With HSE06, we obtain for RbN3 [R-3m] a mean electron effective mass of 0.90 electron masses.
With r²SCAN+SOC, we obtain for Mg3Cd4Se7 [R3m] (on the lattice of Mg3Zn4Se7) a hole mass (harmonic mean over directions) of 0.377 m_e.
Calculations on NiMnSb2O8 [Cmmm] with PET-OMat-S (machine-learned potential) yield a shear modulus (Hill average) of 93.12 GPa, a Young's modulus (Hill average) of 236.8 GPa, a Poisson's ratio (Hill average) of 0.272, a longitudinal speed of sound in a polycrystal of 7.012 km/s, a transverse speed of sound in a polycrystal of 3.926 km/s and an elastic Debye temperature of 583.0 K.
With MS-B86bl, we obtain for Co2AgCu [R-3m, #166] (spins up-up-down-down) a density of states within about 0.4 eV of the Fermi level of 0.776 states/eV per atom, a largest spin moment on one atom of 1.729 μB and an energy relative to the parallel start of 147.4 meV per Co atom.
With HSE06, we obtain for MnCu2B4 [Immm, #71] a net magnetic moment of 0.45 μB per atom.
With SevenNet-l3i5 (machine-learned potential), we obtain for Nb2Mo5 [I4/mmm] a volume of 16.5 Å³ per atom.
Calculations on Na3SbTe4 [I-43m, #217] with PBEsol yield a shear modulus (Hill average) of 5.62 GPa, a Young's modulus (Hill average) of 15.35 GPa, an elastic constant C11 of 24.92 GPa, an elastic constant C12 of 16.12 GPa, an elastic constant C44 of 6.62 GPa and a Poisson's ratio (Hill average) of 0.366.
Calculations on V6C3O [R3, #146] with r2SCAN yield a volume of 10.1 Å³ per atom.